First-principles data

methyl-functionalized amorphous SiO₂ (model of SiOCH) with 2.8 Si-CH₃/nm² and 1.4 OH/nm², aniline adsorbed, 1.45 nm² cell by r2SCAN+rVV10 (remark: one patch of a glass that a learned potential made; the slab may have a lower form) → difference in cell dipole moment, after minus before adsorption (positive if its positive end points outward) 0.06 e Å, zero-point vibrational energy correction to E_ads 0.06 eV, adsorption entropy from harmonic vibrational frequencies at 250 °C and 1 bar -180 J/(mol K)